Calculated properties

1. Ta2FeCu [P4/mmm]: DFT (PBEsol) longitudinal sound speed in the polycrystalline material 4.494 km s⁻¹, transverse sound velocity vt of the polycrystalline aggregate 1.835 km s⁻¹, θD from elastic constants 254.8 K
2. Hf₂TaV₃C₄ (hafnium tantalum vanadium carbide) [P-3m1, no. 164]: PBEsol+DMFT largest local d moment surviving at long times in the paramagnet 0.741 Bohr magnetons, instantaneous d-shell moment (maximum over sites) 1.910 Bohr magnetons, effective mass enhancement 1.788
3. Pt₃Ni₅Ge₃Si₅ [Cm, no. 8], at 9 gigapascals: DFT (PBEsol) mean density of states in a window of roughly ±0.4 eV centred on EF 0.291 states/eV per atom
4. Ta3VCo2 [Fmm2], +0.5% uniaxial strain along [001]: MACE-MPA-0 (machine-learned potential) mean atomic volume 15.0 Å³/atom
5. Hg3Zn3SSe5 [P3m1]: HSE12s calculated energy gap 0.62 eV
6. ThTeF₂ [Pmmn, no. 59]: r2SCAN meta-GGA strong-absorption onset (α = 10 μm⁻¹) 1.997 eV, R(589 nm) 28.70 %, refractive index n (λ = 589 nm) 3.183, optical extinction coefficient at a wavelength of 589 nm 0.600, refractive index n (λ = 193 nm) 1.681, optical extinction coefficient at a wavelength of 193 nm 1.754
7. CO₂ phase III, at 6 gigapascals: HSE06 hybrid DFT calculated energy gap 8.24 eV
8. NiGe₂ (nickel germanide) [Cmce, no. 64]: DFT (PBEsol) mean density of states in a window of roughly ±0.4 eV centred on EF 0.369 states/eV per atom